DFT results

Compound, Symmetry, Case, Theory, Remark, Substitution energy E_sub [eV]
RuPt, "C2/m, monoclinic", "Ni substitutional on Pt (NiPt), 1/18 substitution", HSE06, -, 0.3
T′-La₂CuO₄, -, "Si substitutional on Cu (SiCu), 1/5 substitution", HSE06, -, -5.8
TiSn₄S₅Se₅, "P3m1, trigonal", "Br substitutional on Se (BrSe) (site 3 of 5), 1/15 substitution", rVV10, doubtful, -0.7
BaIn₂Sb, "P4mm, tetragonal", "Ge substitutional on In (GeIn), 1/16 substitution", vdW-DF, doubtful: it includes the strain energy of another functional's geometry, 0.7
LiAgAl₂S₄, "I-4, tetragonal", "Sb substitutional on S (SbS), 1/16 substitution", SOGGA, doubtful: it includes the strain energy of another functional's geometry, 3.3
FeCo₂AlC, "P2/m, monoclinic", "Ni substitutional on Fe (NiFe), 1/6 substitution", r2SCAN+rVV10, doubtful: it includes the strain energy of another functional's geometry, -0.5
GaAl3PAs3, Amm2, "Cd substituting for Al (next to 4 As), 1 in 18", PET-OMAD-S+D3(BJ) (machine-learned potential), -, 1.5
In₂NP, "Cm, monoclinic", "Si substitutional on P (SiP) (site 3 of 3), 1/9 substitution", r2SCAN, -, 2.0
Cs₄KLiFe₂F₁₂, "R-3m, rhombohedral", "Mn substitutional on Fe (MnFe), 1/4 substitution", PBEsol, -, -0.9
Hf₂ZrSeTe₅, "P3m1, trigonal", "Bi substitutional on Hf (BiHf) (next to 6 Te), 1/8 substitution", HSE06+D3(BJ), doubtful: it includes the strain energy of another functional's geometry, 3.4
Pt₂CuAl₂, "P4/mbm, tetragonal", "Ir substitutional on Pt (IrPt), 1/12 substitution", r2SCAN+rVV10, -, 0.3
W, Pm-3n, "Ta substituting for W (12-fold site), 1 in 32", PBEsol, -, 0.1